Compound & Method & Remark & Result \\
\hline
the reaction CH3O* → CH3* + O* on Mo(321) & harmonic transition-state theory on r²SCAN+rVV10//rev-vdW-DF2 & the same calculation in rev-vdW-DF2 missed its lab check on barriers & log10(k_f/s⁻¹) at 200 °C -1.3; log10(k_f/s⁻¹) at 300 °C 1.2; log10(k_f/s⁻¹) at 400 °C 3.0; log10 of the reverse rate constant in s⁻¹ at 300 °C, per site at unit coverages -12.9 \\
elementary step Ru(cyclo[C(CHCH₃)CHCHCHCHCH])(CH₂CHCHCH₂)(ads) → Ru(CH₂CHCHCH₂)(ads) + cyclo[C(CHCH₃)CHCHCHCHCH](ads) on the Ru(101̄1) surface & harmonic transition-state theory on RPBE//rev-vdW-DF2 & a bond is so stretched that an adsorbate may be little more than its pieces; no saddle, and the path may rise further & log10(k_f/s⁻¹) at 200 °C 11.0; log10(k_f/s⁻¹) at 300 °C 11.3; log10(k_f/s⁻¹) at 400 °C 11.5 \\